{"compound": "wurtzite-type GaN with neodymium substituted on 4.17% of the cation sites", "system": "zero stress, single Ga46Nd2N48 SQS, monodomain state", "method": "DFT (PBEsol)", "remark": "not checked against measurements", "e33 [C/m²]": 0.82, "e31 [C/m²]": -0.44, "e15 [C/m²]": -0.32, "effective piezoelectric stress coefficient e31,f of a clamped film [C/m²]": -0.67}
{"compound": "the aqueous cleavage of the Ga-Sb bond of GaCl2(H2O)-SbH2 (a cluster model of GaSb) by HF", "system": "3 further explicit waters, etchant at 1 mol/L, a path on which the metal first binds the new group", "method": "PBE0-D3(BJ)/SMD//B3LYP-D4", "remark": "this method missed its lab check; includes the metal's uptake of water; the metal may hold too few waters", "reactant-complex free energy at 25 °C, referenced to the free reactants [kJ mol⁻¹]": -1.1, "ΔG_TS1 referenced to the separate reactants (Ga–F bond making and H transfer, T = 25 °C) [kJ mol⁻¹]": 35.8, "ΔG(INT1) at 25 °C relative to separated reactants (scissile bond intact, incoming non-water ligand coordinated to the metal) [kJ mol⁻¹]": -2.2, "relative free energy of the second transition structure (H transfer) at 25 °C, with the sum of the isolated reactants set to zero [kJ mol⁻¹]": 69.7, "Gibbs free energy change at 25 °C from the separated reactants to the second intermediate, with the bond intact and a new non-water ligand on the metal center [kJ mol⁻¹]": 51.4, "Gibbs free energy of TS3 (Ga-Sb bond cleavage) relative to the separated reactants at 25 °C [kJ mol⁻¹]": 58.9}
{"compound": "Al2La5Ru3", "space_group": "I2_13", "system": "structure optimized with r2SCAN", "method": "LAK + Boltzmann transport with a constant relaxation time", "remark": "the same calculation in r2SCAN missed its lab check on Hall coefficients for a constant mean free path", "295 K ordinary Hall coeff. (low field, − for electrons, + for holes) [×10⁻¹⁰ m³/C]": -3.04}
{"compound": "wurtzite polymorph of AlN with 4.17 vacancies per 100 cation sites charge-balanced by 4.17 vacancies per 100 N sites", "system": "Al46N46 supercell, zero stress", "method": "hybrid DFT (HSE06)", "remark": "this method missed its lab check", "calculated band gap (counting any defect levels) [eV]": 2.93}